With WC, we obtain for Ba2ScTaS6 (11-20) [R-3] (7.1 Å thick film) a conduction band minimum below the vacuum level of 4.46 eV.

Calculations on the (010) surface of SrSiN2 [P21/c] (10.9 Å film) with PBE yield a conduction band minimum below the vacuum level of 1.53 eV.

With PBE+D3, we obtain for PbMgO2 (100) [P4/nmm] (8.0 Å thick film) a conduction band minimum below the vacuum level of 4.00 eV.

Calculations on wurtzite aluminum monophosphide (11-20) [P63mc] (9.7 Å thick film) with WC yield a conduction band minimum below the vacuum level of 3.99 eV.

With r2SCAN, we obtain for 4H-carborundum (10-10) (8.0-Å-thick slab passivated with hydrogen) a conduction band minimum below the vacuum level of 2.07 eV.

Calculations on ordered Cs0.5Rb0.5O (100) [Imm2] (10.5 Å thick film) with HSE06@PBE yield a conduction band minimum below the vacuum level of 0.89 eV.

With PBE, we obtain for ordered Ga0.5Al0.5P (110) [I-42d] (3.9 Å thick film) a conduction band minimum below the vacuum level of 3.79 eV.

Calculations on ordered Ga0.8Al0.2Sb (100) [Imm2] (8.7 Å thick film) with HSE06 yield a conduction band minimum below the vacuum level of 3.73 eV.

Calculations on a sheet of MoSTe [R3m] (2 layers) with PBE+D3(BJ) (remark: doubtful) yield a conduction band minimum below the vacuum level of 5.83 eV.

Calculations on ordered MgS0.6Te0.4 (100) [I-4m2] (6.4 Å thick film) with PBE yield a conduction band minimum below the vacuum level of 3.26 eV.

Calculations on a nanosheet of ScAgP2S6 [P-31c] (2L) with HSE06 yield a conduction band minimum below the vacuum level of 3.74 eV.

Calculations on Ga3As2Sb (010) [Imm2] (18.5 Å thick film) with HSE06@PBE yield a conduction band minimum below the vacuum level of 3.74 eV.

Calculations on a thin film exposing the (100) face of LaZnSbO (thickness: approx. 8 Å, indexing: ordered cell, substitution: P for outermost Sb) with WC yield a conduction band minimum below the vacuum level of 2.19 eV.

With PBE, we obtain for the (110) surface of zinc-blende CuCl [F-43m] (17.3 Å film) (remark: doubtful: the cells may differ in a second way, such as a distortion that only some of them made, so their differences needn't come from the stated change) a conduction band minimum below the vacuum level of 3.82 eV.

With WC, we obtain for the (100) surface of MgSiO3 [C2/m] (20.7 Å film) a conduction band minimum below the vacuum level of 3.36 eV.

With HSEsol, we obtain for a neutral vacant zirconium site in a sheet of Hf2ZrS6 (cell size N_atoms = 36) a conduction band minimum below the vacuum level of 5.01 eV.